{"compound": "Y4C2Se", "space_group": "R-3m", "system": "(0001) surface", "method": "r2SCAN+rVV10", "surface energy [J/m^2]": 0.87}